Compound  Symmetry  System  Functional  Remark  Midgap formation energy [eV]
Mg2HgCdS4  I-42m  In on Cd's site, in the growth that favours it most  r2SCAN with HSE06 band edges  -  -0.26
orthorhombic ordered In0.5Al0.5N  Pna21  aluminum monovacancy, chemical potentials set by the host's decomposition products  r2SCAN with HSE06 band edges  further charges may be stable  6.10